Computed values

Compound; Case; Theory; Remark; Result
gas-phase dissociation SiMe(OH)2 → SiMe(OH) + OH; -; r2SCAN-D4//ωB97X-D3(BJ); not checked against measurements; BDE(0 K) 4.11 eV
gas-phase silylation reaction Si(OCH3)4 + SiH4 → CH3OSi(OCH3)(SiH3)OCH3 + CH3OH; -; transition-state theory with Eckart tunneling on ωB97M-V//ωB97X-D3(BJ); not checked against measurements; "log10(k∞/k_coll) at 100 °C -40.3; log10(k∞/k_coll) at 200 °C -32.6; log10(k∞/k_coll) at 300 °C -27.5; log10(k∞/k_coll) at 400 °C -23.9"
Ir(PF3)2* → Ir(PF3)* + PF3* on Ir(111); -; rev-vdW-DF2; this method puts whole depositions too far uphill; surface reaction energy ΔE, each adsorbate in its own cell 0.03 eV
amorphous oxide with a metal composition of In:Ga:Zn = 2:1:3; "O atom (bonded to 2 In, 1 Ga and 1 Zn; 3.29 Å from the defect) at an O vacancy (charge +2; the missing O was bonded to 2 In and 1 Zn; nearest metals Zn at 2.1 Å, In at 2.2 Å, In at 2.3 Å, In at 3.3 Å and Zn at 3.5 Å)"; r2SCAN; "not checked against measurements; a learned potential made the glass; without the cell's charged background, about 0.2 eV higher per unit of positive charge; with the core hole its sign may differ"; "ΔEB(O 1s, initial state) with respect to the pristine-film O average 0.49 eV; initial-state O 1s core-level shift (CLS) from the same atom's binding energy in the pristine structure 0.19 eV"
AlN(10-10), with one NH2 on each top Al and one H on each top N; "band of the antisymmetric Al-N stretch of NH bonded to three Al (mixed with the skeletal bend at NH bonded to three Al; one mode per cell) at the reacting site after the step N-H* + Hf(NEtMe)4 → N-Hf(NEtMe)3* + HNEtMe, 0.9 nm² cell"; r2SCAN+rVV10; the product may have lower forms; mean length of the bonds involved in the stretch 1.885 Å
reaction ScCpCl* → Sc(Cp)* + Cl* on Al/Sc-terminated Al3Sc(111); -; RPBE//rev-vdW-DF2; the saddle has no imaginary mode on a rigid slab; activation energy from the adsorbed reactant 0.82 eV
amorphous oxide with a metal composition of In:Ga:Zn = 1:3:2; "Zn atom (bonded to 6 O; to 4 O without the defect; 3.70 Å from the defect) at an O vacancy (charge +2; the missing O was bonded to 1 In, 1 Ga and 1 Zn; nearest metals Zn at 1.7 Å, Ga at 2.0 Å, In at 2.3 Å, Ga at 2.6 Å and Ga at 2.8 Å)"; r2SCAN; "not checked against measurements; a learned potential made the glass; without the cell's charged background, about 0.2 eV higher per unit of positive charge; with the core hole its sign may differ"; "ΔEB(Zn 1s, initial state) with respect to the pristine-film Zn average 0.60 eV; initial-state Zn 1s core-level shift (CLS) from the same atom's binding energy in the pristine structure 0.06 eV"
amorphous ternary oxide containing indium and zinc in a mole ratio of 1 to 1; "Zn atom (neighbours O at 1.90, 1.93, 1.94 and 2.05 Å; nearest metal Zn at 2.81 Å; 3.14 Å from the defect) at interstitial H (charge +1; as a hydroxyl; nearest metals Zn at 2.3 Å, Zn at 2.5 Å, In at 2.7 Å, Zn at 2.7 Å and In at 2.9 Å)"; r2SCAN ΔSCF; "not checked against measurements; a learned potential made the glass; includes a lasting rearrangement of the glass; without the cell's charged background, about 0.2 eV higher per unit of positive charge"; Zn 2p core-level shift (CLS) from the mean Zn binding energy in the pristine film 0.20 eV